DFT results

rev-vdW-DF2 gives the barrier-top configuration for F diffusion into stepped Rh(211) (the most weakly bound atom of an adsorbed layer of 5.6 F atoms/nm² (4 per cell), with the others left on the surface, between its most stable site on the surface and that up to 2.15 Å deep) (remark: the saddle leads to a state with a displaced host atom) a height of F above the clean surface's top atoms of -1.93 Å, a distance from F to the nearest Rh of 2.05 Å, a distance from F to the nearest other F of the layer of 4.70 Å and a Bader charge of F of -0.63 e.

rev-vdW-DF2 predicts that the transition state for diffusion of F into the Si-terminated hexagonal MoSi2(10-11) surface (the most weakly bound atom of an adsorbed layer of 5.6 F atoms/nm² (4 per cell), with the others left on the surface, between its most stable site on the surface and that up to 2.15 Å deep) (remark: the saddle leads to a state with another adatom moved) has a height of F above the clean surface's top atoms of -2.11 Å, a distance from F to the nearest Si of 1.74 Å, a distance from F to the nearest Mo of 2.05 Å, a distance from F to the nearest other F of the layer of 4.01 Å and a Bader charge of F of -0.96 e.